{"compound": "orthorhombic Ca11ZnSb9", "space_group": "#45", "method": "r2SCAN+rVV10", "volumetric mass density [g/cc]": 4.39}
{"compound": "tetragonal TiPd2", "space_group": "#139", "method": "DFT-r2SCAN", "remark": "elastically unstable", "volumetric mass density [g/cc]": 9.48}
{"compound": "tetragonal Hf2NbZn", "space_group": "#123", "method": "DFT-r2SCAN", "remark": "elastically unstable", "volumetric mass density [g/cc]": 11.3}
{"compound": "HfTi2InB", "space_group": "P4/mmm", "method": "DFT-r2SCAN", "volumetric mass density [g/cc]": 7.71}
{"compound": "rhombohedral CaPd4Zn2In", "space_group": "#166", "method": "DFT-r2SCAN", "remark": "elastically unstable", "volumetric mass density [g/cc]": 8.96}
{"compound": "tetragonal ordered LaIr2Sb1.5As0.5", "space_group": "#115", "method": "DFT-r2SCAN", "volumetric mass density [g/cc]": 11.7}
{"compound": "monoclinic LiFeGe2O6", "space_group": "#15", "method": "r2SCAN+U", "volumetric mass density [g/cc]": 4.43}
{"compound": "V2WSe4S2", "space_group": "P3m1", "method": "r2SCAN+rVV10", "volumetric mass density [g/cc]": 6.08}
{"compound": "BaCoTeO5", "space_group": "C2/c", "method": "r2SCAN+U", "volumetric mass density [g/cc]": 5.79}
{"compound": "Sr4HfTi3O12", "space_group": "Cmmm", "method": "DFT-r2SCAN", "volumetric mass density [g/cc]": 5.76}
{"compound": "orthorhombic Sr6AsP2", "space_group": "#58", "method": "r2SCAN+rVV10", "volumetric mass density [g/cc]": 3.10}
{"compound": "rhombohedral Ag6Zn", "space_group": "#166", "method": "DFT-r2SCAN", "remark": "elastically unstable", "volumetric mass density [g/cc]": 10}
{"compound": "tetragonal BaMg4Ga4", "space_group": "#137", "method": "DFT-r2SCAN", "volumetric mass density [g/cc]": 4.05}
{"compound": "cubic NpSe", "space_group": "#225", "method": "r2SCAN+rVV10", "volumetric mass density [g/cc]": 10.3}
{"compound": "monoclinic Ba3FeTa2O9", "space_group": "#12", "method": "r2SCAN+U", "volumetric mass density [g/cc]": 7.77}
{"compound": "rhombohedral Cu6Au", "space_group": "#166", "method": "DFT-r2SCAN", "remark": "elastically unstable", "volumetric mass density [g/cc]": 11}